We ran TASK on r2SCAN geometries on heavily C-doped InAlP₂ (P-4m2) with 6.25% substitution on the In sublattice (6.8×10²⁰ cm⁻³) (ordered alloy, periodic array of neutral dopants, at the undoped r2SCAN lattice, site symmetry m, no spin-orbit coupling) (remark: not checked against measurements; another form is close in energy, and other methods may prefer it) and found that its computed band centre of the minority-spin C p impurity band in the band gap above the VBM is 1.67 eV, its computed bottom of the C p in-gap level in the minority-spin channel, referenced to the valence band maximum is 1.63 eV, its computed upper band edge of the in-gap C p level (minority spin) above the VB edge is 1.71 eV, its occupation of the minority-spin C p level in the band gap is 0.0 % and its C character of the minority-spin C p level in the band gap is 37 %.